## amorphous multicomponent oxide with In, Ga and Zn cations in a mole ratio of 5:1:3, O atom (bonded to 2 In and 1 Zn; to 2 In and 2 Zn without the defect; 1.32 Å from the defect) at interstitial H (charge -1; as a hydroxyl; nearest metals Ga at 2.3 Å, Zn at 2.4 Å, In at 2.7 Å, Zn at 2.8 Å and In at 2.9 Å)
r²SCAN results
remark: such values missed their lab check; a learned potential made the glass; it may ionize in a larger cell; metals trap two of the electrons, and in HSE06 such forms are almost never as stable as charge +1; includes a lasting rearrangement of the glass
¹⁷O quadrupole coupling C_Q (eQV_zz/h): -2.95 MHz
quadrupole asymmetry parameter η: 0.23

## α-cristobalite SiO2(101) with 4.9 single silanols per nm², N atom (in C4H13N2O3Si; bonded to 2 C and Si; one of 2 alike) of the adsorbed product of the step O-SiH(NMe2)2* + O3 → O-SiH(NMe2)(NMeCH2-OOOH)* (earlier: SiH(NMe2)3 binds at O-H and loses NMe2 as HNMe2), coverage 0.61 per nm²
PBEsol ΔSCF on r²SCAN+rVV10 geometries results
remark: its lab check passed, but had no case like this; the product may have lower forms
binding energy E_b of the nitrogen 1s level with respect to the vacuum level of the surface without adsorbates (calibrated to one measured line): 404.73 eV

## Au (Fm-3m), interstitial C, most stable site, C next to 4 Au
r²SCAN results
lowest of the three local vibrational mode energies of C (host atoms fixed): 67 meV
C vibrational energy ħω (middle of three modes, frozen host lattice): 67 meV
highest vibrational mode energy ħω of C (host atoms fixed): 67 meV

## amorphous multicomponent oxide with In, Ga and Zn cations in a mole ratio of 2:1:3, Zn atom (bonded to 4 O; 3.74 Å from the defect) at interstitial H (charge +1; as a hydroxyl; nearest metals Zn at 2.4 Å, Zn at 2.5 Å, Zn at 2.6 Å, Ga at 2.9 Å and Zn at 3.2 Å)
r²SCAN results
remark: not checked against measurements; a learned potential made the glass; includes a lasting rearrangement of the glass; without the cell's charged background, about 0.2 eV higher per unit of positive charge; with the core hole its sign may differ
initial-state Zn 1s core-level binding energy shift relative to the Zn average in the defect-free film: -0.15 eV
initial-state contribution to the Zn 1s binding energy shift, referenced to the same atom with no defect present: -0.32 eV